Computed values

PBE gives the C₂TlV (112̄0) surface in R3m (7.0 Å film) an E_vac − E_CBM of 3.51 eV.